Computed values

| Crystal | Space group | Case | Method | Remark | Fermi-contact hyperfine coupling a for silicon-29 [MHz] | ²⁹Si dipolar hyperfine coupling T (A∥ = a_iso + 2T) [MHz] |
|---|---|---|---|---|---|---|
| 4H-SiC | - | nearest-neighbor P(C)–Mg(Si) pair, 4H polytype, charge +2, spin 3/2, on the quasi-cubic site of C and the quasi-cubic site of Si, about C3v symmetry, nucleus: Si with 4 C at 1.85 to 1.88 Å, 1.85 Å from the atom with the most spin, mean of 6 alike | DD-PBE0 on HSE06 geometries | the isotropic part lacks core polarization | 9.26 | -0.22 |
| Si | - | nearest-neighbor v(Si)–Bi(Si) pair, charge 0, spin 1/2, about Cs symmetry, nucleus: Si with 4 Si at 2.36 Å, 3.84 Å from the atom with the most spin, mean of 2 alike | PBEsol on HSE06 geometries | the ground state is unsure; may be spin-contaminated; the isotropic part lacks core polarization | -16.5 | -2.64 |
| HfSiO4 | I41/amd | Al on Si's site next to N on O's site, charge +1, spin 1/2, about C1 symmetry, nucleus: Si with 4 O at 1.60 to 1.75 Å, 2.55 Å from the atom with the most spin | r2SCAN on HSE06 geometries | this charge is never the stable one; the isotropic part lacks core polarization | -26.8 | -3.16 |
| A-La2O3 | - | nearest-neighbor Si(La)–N(O) pair, charge -1, spin 1/2, on the O site with 4 La at a mean 2.39 Å, about C1 symmetry, nucleus: Si with 3 O at 1.67 to 1.71 Å, 1 N at 1.70 Å and 1 La at 3.16 Å, part of the defect, 3.92 Å from the atom with the most spin | DFT-HSE06 | this charge is never the stable one; the cell is far too small for this state; the isotropic part lacks core polarization | -15.4 | -0.43 |
| α-quartz SiO2 | - | nearest-neighbor Li(i)–Zr(Si) pair, charge 0, spin 1/2, about C2 symmetry, nucleus: Si with 4 O at 1.59 to 1.62 Å, 3.2 Å from the atom with the most spin, mean of 2 alike | DD-PBE0 on HSE06 geometries | the isotropic part lacks core polarization | -4.35 | -0.41 |
| zircon-type ZrSiO4 | - | F(O), charge 0, spin 1/2, about Cs symmetry, nucleus: Si with 4 O at 1.62 to 1.63 Å, 3.54 Å from the atom with the most spin | DFT-HSE06 | this charge is never the stable one; the isotropic part lacks core polarization | -10.7 | -0.70 |
| β-Si3N4 | P63/m | Al on Si's site next to Ti on Si's site, charge 0, spin 1/2, about C1 symmetry, nucleus: Si with 4 N at 1.73 to 1.74 Å, 3.34 Å from the atom with the most spin | PBEsol on HSE06 geometries | the isotropic part lacks core polarization | 4.45 | -0.35 |
| zinc-blende SiGe | - | Hg(Si), an ordered alloy, charge +1, spin 3/2, about Td symmetry, nucleus: Si with 4 Ge at 2.40 Å, 6.8 Å from the atom with the most spin, mean of 12 alike, the higher in isotropic coupling's size of 2 such | PBEsol on HSE06 geometries | the ground state is unsure; probably depends on the cell's size; sensitive to the k-mesh; the isotropic part lacks core polarization | 0.61 | -0.20 |
| hexagonal BN | - | nearest-neighbor Si(B)–Mg(B) pair, at the measured lattice, charge +1, spin 1/2, about C1 symmetry, nucleus: Si with 4 N at 1.63 to 1.99 Å, part of the defect, 4.05 Å from the atom with the most spin | r2SCAN on HSE06 geometries | the isotropic part lacks core polarization | -10.4 | -2.68 |
| alpha-Al2O3 | R-3c | Si on Al's site next to interstitial O, charge 0, spin 1/2, about C1 symmetry, nucleus: Si with 6 O at 1.70 to 1.95 Å, part of the defect, 3.72 Å from the atom with the most spin | PBEsol on HSE06 geometries | this charge is never the stable one; the isotropic part lacks core polarization | -20.9 | -1.44 |